Calculated properties

- TaBa₂O₄ [I4/mmm, No. 139]: MACE-MPA-0 (machine-learned potential) E_form -2.91 eV/atom
- FeMo₂B₂ [P4/mbm, No. 127]: DFT (PBEsol) (remark: doubtful: two programs disagree under PBEsol) extinction coefficient k at 589 nm 3.599, extinction coefficient k at 193 nm 2.763
- Ga₂B₃N₅ [Cm, No. 8]: DFT (PBEsol) (remark: doubtful) harmonic mean of the directional hole effective masses 0.652 m₀
- AgCo [R3̄m, No. 166], pressurized to 4 GPa: DFT (PBEsol) ΔV/V_0 -2.394 %
- GaBa₂O₃Br [P4/nmm, No. 129]: MACE-MPA-0 (machine-learned potential) volume per atom 20.8 Å³/atom
- BiIn₃Cu₄ [C2/c, No. 15]: HSE12 calculated bandgap energy 0.00 eV
- ScAuGa [P-62m]: SevenNet-0 (machine-learned potential) volume per atom 18.7 Å³/atom
- In₂V₃TiB₂ [P3m1, No. 156]: r2SCAN+D3(BJ) E_form -0.34 eV/atom
- NiF₃ [R3̄, No. 148]: PBEsol+SOC magnetization M 0.25 μB per atom
- PtNi₃Ta₈ [P422, No. 89]: r2SCAN meta-GGA near-Fermi-level density of states (DOS, window half-width ≈ 0.4 eV) 0.801 states/eV per atom
- In₂Ga₆N [Fm3̄m, No. 225]: DFT (PBEsol) C11 43.46 GPa, C12 51.87 GPa, C44 -2.39 GPa
- GaAlCdPtSc₄ [R3m, No. 160]: DFT (PBEsol) E_form -0.66 eV/atom
- Pb₂Mn₂Ba [I4/mmm, No. 139]: HSE06 hybrid DFT magnetization M 0.00 μB per atom
- AgCu3S2 [R-3m]: HSE06 hybrid DFT calculated bandgap energy 0.00 eV
- α-SnO: r2SCAN+rVV10 unit cell dimension a 3.800 Å, c-axis length 4.754 Å, ρ 6.519 g/cm³, mean distance to the closest neighbouring atom 2.221 Å; vs experiment: a = 3.802, c = 4.836 Å (tetragonal), density 6.446 g/cm³ (tetragonal)
- ZrPt₄STe₉ [Cm, No. 8]: rVV10 E_form -0.46 eV/atom
- CaSbO₃ [R3̄, No. 148], using the CaBiO₃ cell parameters: r2SCAN meta-GGA (remark: doubtful) harmonic mean of the directional hole effective masses 1.382 m₀
- La3In3Se2S4 [P1]: DFT (PBEsol) polycrystalline transverse sound velocity 1.588 km/s, θ_D from elastic constants 172.5 K
- C₆Cl₈O₄ [P1̄, No. 2]: SevenNet-0+D3(BJ) (machine-learned potential) (remark: doubtful: it relaxed to a cell whose proportions differ from the given one's by over 8%) lowest zone-centre optic mode frequency (negative when imaginary) 34.05 cm-1
- Sr2PtGe [R3m]: DFT (PBEsol) C33 25.27 GPa, C44 3.38 GPa, polycrystalline Poisson's ratio ν (Hill average) 0.319
- In₃Ag₄SbO₄S₄ [I4mm, No. 107]: DFT (PBEsol) E_form -0.62 eV/atom
- WHfSi₂C₄ [P3m1, No. 156], P3m1 ordering, 40% unlike pairs: r2SCAN meta-GGA calculated bandgap energy 0.00 eV
- Mn6In2N [P4/mmm]: r2SCAN meta-GGA magnetization M 2.38 μB per atom
- ZnRu₄Hf₃ [R3̄m, No. 166], biaxially strained by +3% in the (0001) plane: SevenNet-0 (machine-learned potential) volume per atom 16.7 Å³/atom
- Fe₂NbSr₃Se₉ [P3̄m1, No. 164]: OFR2 magnetization M 0.47 μB per atom
- Al₃InSb₃As [P3m1, No. 156], biaxially strained by +2% in the (112̄0) plane: MS-B86bl volume per atom 30.4 Å³/atom
- Ga₅IrZr [P4/mmm, No. 123], +2% (001) biaxial strain, out-of-plane dimension fixed: DFT (PBEsol) calculated bandgap energy 0.00 eV
- ZnNi₂PdY₄ [R3̄m, No. 166]: BEEF-vdW volume per atom 21.1 Å³/atom
- Mo₂W₃N₅ [Cm, No. 8], biaxially strained by -1% in the (001) plane: DFT-LDA calculated bandgap energy 0.00 eV
- VTa₂O₆ [P4₂/mnm, No. 136], biaxially strained by +3% in the (001) plane: PBEsol+DMFT (remark: not the ground state) calculated bandgap energy 2.35 eV
- Al₄CN₂O [I4̄2m, No. 121]: RPA@r2SCAN E_form -1.53 eV/atom
- VMnIrAu [Pmmm]: N12 (remark: doubtful) near-Fermi-level density of states (DOS, window half-width ≈ 0.2 eV) 0.580 states/eV per atom, mean Fermi velocity ⟨v_F⟩ 3.364 10⁵ m/s, spin polarization near the Fermi level -53.35 %, largest on-site spin moment 2.806 μ_B